DFT results

GGA-PBEsol predicts that NbScMg$_2$O$_6$ [R3, #146] has a calculated E$_g$ (direct) of 3.947 eV.
HSE03 gives InAg$_4$La [Cmmm, #65] (remark: without LO-TO splitting) a top zone-centre optical mode of 189 cm⁻¹.